Simulation summary

formula; system; theory; Sb 5p contribution to the hole orbital after ionisation without geometry relaxation [%]; C 2p contribution to the hole orbital after ionisation without geometry relaxation [%]; Sb 5s contribution to the hole orbital after ionisation without geometry relaxation [%]; H 1s contribution to the hole orbital after ionisation without geometry relaxation [%]; RMS radius of the orbital vacated by vertical ionization [Å]
gaseous SbMe3; name: trimethylantimony; ωB97M-V//ωB97X-D3(BJ); 58; 16; 16; 7; 1.9